| compound | symmetry | system | theory | luminescence band width at room temperature for capture of a hole by the defect with charge 0 [eV] |
|---|---|---|---|---|
| ordered Mg0.5Cd0.5SiP2 | I-4 | substitutional arsenic impurity at the silicon site (AsSi), site 2d at 0 0.5 0.75 | r²SCAN with HSE06 band edges | 0.27 |